First-principles data

DFT-PBEsol gives neutral indium on the arsenic site (next to 1 Ga and 3 In) in trigonal Ga₂InAs₂Sb (space group P3m1) (24-atom cell, from the pure elements) a formation energy of 1.86 eV. PW91 gives a neutral silicon-site vacancy (site 4 of 4) in orthorhombic ordered Zr₀.₅Ti₀.₅Si₂ (space group Amm2) (30-atom cell, from the pure elements) (remark: doubtful: it includes the strain energy of another functional's geometry) a formation energy of 1.32 eV. DFT-PBEsol predicts that a neutral scandium-site vacancy in monoclinic ordered Sc₀.₅In₀.₅N (space group C2/m) (32-atom cell, from the pure elements) has a formation energy of 8.99 eV. DFT-PBE predicts that the neutral phosphorus self-interstitial in wurtzite BP (36-atom cell, B-rich) has a formation energy of 8.19 eV. DFT-PBEsol predicts that a neutral niobium-site vacancy in monoclinic ordered Ta₀.₆Nb₀.₄C (space group C2/m) (30-atom cell, from the pure elements) has a formation energy of 4.37 eV. PBE+D3 gives a neutral Mg vacancy in InGaMgO4 (space group R3m) (28-atom cell, from the pure elements) (remark: doubtful: it includes the strain energy of another functional's geometry) a formation energy of 9.30 eV. SevenNet-l3i5 (machine-learned potential) predicts that a neutral Bi vacancy in LuScSbBi (space group R3m) (28-atom cell, from the pure elements) has a formation energy of 2.36 eV. MACE-MPA-0 (machine-learned potential) gives a neutral chromium-site vacancy (site 1 of 2) in C14 Cr₂Hf (36-atom cell, Hf-rich) a formation energy of 2.50 eV. DFT-r2SCAN gives a neutral boron-site vacancy (site 2 of 3) in hP12-WB₂ (space group P6₃/mmc) (48-atom cell, B-rich) (remark: doubtful) a formation energy of -0.66 eV. DFT-r2SCAN predicts that a neutral arsenic-site vacancy (next to 3 Al and 1 Ga) in trigonal ordered Ga₂.₅Al₀.₅N₂As (space group P3m1) (36-atom cell, from the pure elements) has a formation energy of -0.31 eV. Experiment gives Ir (Fm-3m) a vacancy formation energy of 1.97 eV. GFN1-xTB (tight binding) predicts that a neutral iridium vacancy in fcc Ir (space group Fm-3m) (27-atom cell, from the pure elements) has a formation energy of -0.49 eV. DFT-PBE predicts that a neutral gallium-site vacancy (site 2 of 5) in trigonal Ga₅InP₂As₄ (space group P3m1) (36-atom cell, from the pure elements) (remark: doubtful: it includes the strain energy of another functional's geometry) has a formation energy of 2.76 eV.